Simulation summary

With r2SCAN+D3(BJ), we obtain for a 2D slab of BiSbSeTe₂ (R3m, rhombohedral) (N = 2 layers) (remark: doubtful) an IP of 5.1 eV. With DFT-PBEsol, we obtain for CoNi₄Al₅ (P4/mmm, tetragonal) a mean density of states in a window of roughly ±0.2 eV centred on EF of 0.473 states/eV per atom, a G_Hill of 76.65 GPa, a polycrystalline Young's modulus (Hill) of 200.9 GPa, an elastic stiffness coefficient c11 of 225.9 GPa, an elastic stiffness coefficient c12 of 152.0 GPa and an elastic stiffness coefficient c13 of 155.1 GPa. Calculations on Sr₂CaMgC₄O₁₂ (Pm, monoclinic) with SevenNet-l3i5 (machine-learned potential) yield a transverse acoustic velocity vT in polycrystalline form of 2.735 km s⁻¹ and a Debye temperature from elastic constants of 397.5 K. With DFT-PBEsol, we obtain for a neutral Hf vacancy (next to 2 C and 4 N) in Hf2Zr2CN3 (Imm2) (32-atom cell, from the pure elements) an E_form of 4.8 eV. With DFT (r2SCAN), we obtain for a (001)-oriented ordered MnSi₀.₅Ge₀.₅ surface (P2₁, monoclinic) (9.2 Å thick film) (remark: doubtful) a workfunction of 4.5 eV. Calculations on a (11-20)-oriented Co₂NiSi₆ surface (P-3m1, trigonal) (3.8 Å thick film) with rev-vdW-DF2 (remark: doubtful: it includes the strain energy of another functional's geometry) yield a surface energy σ of 1.7 J/m². With DFT (LDA), we obtain for the (110) surface of NbP (I41md) (8.2 Å film) a surface energy σ of 2.6 J/m². Calculations on SiSeS (Ima2, orthorhombic) with PBE+D3(BJ) yield a ΔE_mix vs. Ibam SiSe₂ and Ibam SiS₂ of 4.295 meV/atom. Calculations on a (001)-oriented FeSi-type cobalt monogermanide surface (6.9 Å thick film) with DFT-PBEsol yield a surface energy σ of 1.6 J/m². Calculations on Tl2AlInSe4 (I-42m) with PET-OMAD-S (machine-learned potential) yield a bulk modulus B0 of 30 GPa. As measured, MnAlGe (P4/nmm) has a = 3.91, c = 5.943 Å (tetragonal, X-ray diffraction). Calculations on Cu2Sb-type manganese aluminum germanide with DFT-PBEsol yield a length of lattice vector a of 3.849 angstrom and a unit-cell edge length c of 5.824 angstrom. Calculations on a neutral H interstitial in α-LiAlO2 (R-3m) (28-atom cell) with DFT-PBEsol (remark: doubtful) yield a largest local magnetic moment (spin contribution) of 0.304 Bohr magnetons.